Calculated properties

compound & space group & system & theory & result \\
\hline
monoclinic AgCNS & - & -1.5% biaxial strain in the (100) plane & DFT (r2SCAN) & longest distance from Ag to its first shell of neighbours 2.128 Å; strain normal to the (100) plane 2.494 % \\
Pt6Ag2Zn & Fmmm, orthorhombic & +1.2% biaxial strain in the (001) plane & DFT (r2SCAN) & longest distance from Ag to its first shell of neighbours 2.847 Å; strain normal to the (001) plane -1.632 % \\
Co7Ag & Fmm2 & +3% biaxial strain in the (001) plane & DFT (PBEsol) & longest distance from Ag to its first shell of neighbours 2.629 Å; strain normal to the (001) plane -2.327 % \\
Ag3HfF7 & Cm, monoclinic & +2.4% uniaxial strain along [100] & DFT (r2SCAN) & longest distance from Ag to its first shell of neighbours 3.005 Å; mean transverse strain -1.126 % \\
Yb2AgAuIn4 & Amm2, orthorhombic & -3% uniaxial strain along [010] & DFT (r2SCAN) & longest distance from Ag to its first shell of neighbours 3.219 Å; mean transverse strain 1.283 % \\
AgIn5 & Cmmm, orthorhombic & -1.6% biaxial strain in the (100) plane & DFT (r2SCAN) & longest distance from Ag to its first shell of neighbours 3.230 Å; strain normal to the (100) plane 2.147 % \\
CoAg2Ni6Cu6 & Fmm2 & at 6 GPa & DFT (PBEsol) & longest distance from Ag to its first shell of neighbours 2.671 Å; change in volume -3.049 % \\
AgCu3 & C2/m & +1.2% biaxial strain in the (001) plane & DFT (r2SCAN) & longest distance from Ag to its first shell of neighbours 2.705 Å; strain normal to the (001) plane -1.757 % \\